Calculated properties

- bare Mo(110) surface, reaction SiMe2(NMe2)2 → SiMe2(NMe2)* + NMe2* (SiMe2(NMe2)2 = bis(dimethylamino)dimethylsilane), 1.12 nm² periodic slab model: optB88-vdW//r2SCAN+rVV10 (remark: not checked against measurements) energy change of reaction from isolated reactants to adsorbed products -2.16 eV
- elementary step WF<sub>2</sub>* + * → WF* + F* on W(110): optB88-vdW//rev-vdW-DF2 (remark: this method puts whole depositions too far uphill) ΔE<sub>r</sub> (each adsorbed species calculated separately) 0.23 eV
- OH-terminated α-cristobalite SiO<sub>2</sub>(101), 4.9 single SiOH/nm², reaction O-MoCl2(OH)2* + H2O → O-MoCl(OH)3* + HCl (co-reactant's ligand exchange; following O-H* + MoCl5 → O-MoCl4* + HCl and then O-MoCl4* + H2O → O-MoCl3(OH)* + HCl and then O-MoCl3(OH)* + H2O → O-MoCl2(OH)2* + HCl; the grafted Mo is bonded to one O of the surface), 1.63 nm² simulation cell: r2SCAN+rVV10 (remark: not checked against measurements; other bonds change too) ΔE<sub>rxn</sub> from the separated reactants to the separated products 0.22 eV, product-complex energy relative to the separated reactants (products adsorbed, not yet desorbed) -0.21 eV, energy cost of desorbing the gaseous product from the surface 0.44 eV
- the reaction CCCCC* → CCCC* + C* on Ir(111): RPBE//rev-vdW-DF2 (remark: not checked against measurements) ΔE<sub>r</sub> (each adsorbed species calculated separately) -0.06 eV
- bare Ru(10-10) surface, etch step HBr(g) → Br (on 2 Ru) + H (on 3 Ru) (HBr breaking its H-Br bond), in-plane supercell area: 0.92 nm2: rev-vdW-DF2//r2SCAN+rVV10 (remark: not checked against measurements; its electronic state is in doubt; r2SCAN+rVV10's magnetism here may be an artefact) reaction energy relative to the separated reactants -2.49 eV
- elementary step CO<sub>2</sub>* + * → CO* + O* on RuAl(100) with Al termination: rev-vdW-DF2 (remark: not checked against measurements) ΔE<sub>r</sub> (each adsorbed species calculated separately) 0.47 eV
- native cobalt oxide, modelled as wurtzite CoO(0001) with 5.7 bridging OH/nm², reaction O-H* + Ru(tmm)(CO)3 → O-Ru(CO)3(tmm·H)* (Ru(tmm)(CO)3 = tricarbonyl(trimethylenemethane)ruthenium), 1.40 nm² periodic slab model: HSE06-D3(BJ)//r2SCAN+rVV10 (remark: not checked against measurements) energy change of reaction from isolated reactants to adsorbed products -0.24 eV
- H/Si(110) surface, H-covered everywhere but the reaction site, reaction CH3* + H* → CH4(g) (recombinative desorption) at two top atoms that surface each other across a trough (Si-CH3 and Si-H), 1.25 nm² simulation cell: r2SCAN+rVV10 (remark: not checked against measurements) reaction energy including product desorption 1.96 eV, ΔE(ads. products), pre-desorption reaction energy 1.86 eV, energy cost of desorbing the gaseous product from the surface 0.10 eV
- loss of one Cl atom from adsorbed SiCl<sub>3</sub> to the surface, forming SiCl<sub>2</sub>* and Cl*, on Si-terminated MoSi<sub>2</sub>(112) in the tetragonal phase: optB88-vdW//rev-vdW-DF2 (remark: not checked against measurements) ΔE<sub>r</sub> (each adsorbed species calculated separately) -0.26 eV
- splitting of surface-bound MoON into surface-bound MoO and one nitrogen adatom on the (001) face of beta-Mo<sub>2</sub>N terminated by molybdenum and nitrogen: r2SCAN+rVV10//rev-vdW-DF2 (remark: this method puts whole depositions too far uphill) ΔE<sub>r</sub> (each adsorbed species calculated separately) 0.45 eV
- amorphous HfO2 with 6.7 OH per nm², reaction [C5H9O2]* + HfCp(NMe2)3 → NMe2* + [C5H9O2]Hf(C5H5)(NMe2)2* (HfCp(NMe2)3 = (cyclopentadienyl)tris(dimethylamido)hafnium) at a full inhibitor layer of pivalic acid (bound by tBuCOOH + OH* → C5H9O2* + H2O; 3.3 per nm²), less one molecule per cell,, 1.19 nm² cell: rev-vdW-DF2//r2SCAN+rVV10 (remark: not checked against measurements; a product has no bond to the surface, and might desorb; one patch of a glass that a learned potential made) energy change of reaction from isolated reactants to adsorbed products -0.73 eV
- Si<sub>0.5</sub>Ge<sub>0.5</sub>(100)-(2×1) with its dimer atoms each bearing one F, etch step (*Si)2(*SiF)GeF + H(g) → (*Si)(*SiF)GeHF + *Si• (H• breaking the Ge-Si back bond, from the Ge side), Ge site, starting bonds (Å): F 1.74, Si 2.40, Si 2.41, Si 2.46, cell 1.22 nm²: rev-vdW-DF2//r2SCAN+rVV10 (remark: not checked against measurements; one random arrangement of the alloy; other bonds change too) reaction energy relative to the separated reactants -1.56 eV
- SiClF<sub>3</sub>(ads) → SiClF<sub>2</sub>(ads) + F(ads) on Si-terminated C54-phase TiSi<sub>2</sub>(111): optB88-vdW//rev-vdW-DF2 (remark: not checked against measurements) ΔE<sub>r</sub> (each adsorbed species calculated separately) -0.17 eV
- Hf<sub>2</sub>Si<sub>2</sub>O<sub>5</sub>N<sub>2</sub> in the amorphous state, reaction Si-O + HF → Si-F + H-O of one molecule with one Si-O bond, at one 1.64 Å bond picked for a low transition state and for a low product, with the attacked Si bonded to 3 O and 1 N, and the leaving O to 1 Si and 2 Hf at angles of 90° and 138° to the bond: r2SCAN on r2SCAN+rVV10 geometries (remark: the same calculation in r2SCAN+rVV10 missed its lab check on reaction energies; a learned potential made the glass; other bonds change too; the search is unsure in glasses with a metal; the attacked bond doesn't fully break) net reaction energy E<sub>rxn</sub> (reference: molecule in vacuum and empty glass matrix, negative values favorable) -0.83 eV
- reaction Pt(CH2)(CH3)(cod)* → Pt(CH3)(cod)* + CH2* on Si-terminated PtSi(011) (axes b < a < c), cod: 1,5-cyclooctadiene: rev-vdW-DF2 (remark: this method puts whole depositions too far uphill) ΔE<sub>r</sub> (each adsorbed species calculated separately) 0.23 eV
- CH<sub>3</sub>C(O)O* + O* → CH<sub>2</sub>C(O)O* + OH* on Ni(111): rev-vdW-DF2 (remark: not checked against measurements) ΔE<sub>r</sub> (each adsorbed species calculated separately) 0.79 eV